Computed values

formula  case  method  remark  log10 of the backward rate constant in s⁻¹ (300 °C, per site at unit coverages)
reaction HCOOH* → HCO* + OH* on Ru(10-15) precovered with 0.6 cymene per nm²  1.69 nm² cell, cymene: p-cymene  harmonic transition-state theory on r²SCAN+rVV10//rev-vdW-DF2  the same calculation in rev-vdW-DF2 missed its lab check on clean surfaces' barriers; the search may have missed a lower arrangement of the layer  -1.7
elementary step SiH3I* + * → SiH3* + I* on Mo(111)  -  harmonic transition-state theory on RPBE//rev-vdW-DF2  it probably has a faster way to split; no saddle, as the path falls straight to the products; a reactant or product has no intact minimum  -6.2
formation of Mo* and Br* from MoBr* on Si-terminated tetragonal MoSi2(112) precovered with 12.1 × 10¹⁴ O atoms/cm²  1.24 nm² cell  harmonic transition-state theory on rev-vdW-DF2  this method missed its lab check on clean surfaces' barriers; the surface itself rearranges; the layer rearranges into a higher form than its reference, and a lower one may exist; an adsorbed atom has sunk below the surface; the layer has a lower arrangement that the search missed; may include a further rebuilding of the surface  9.9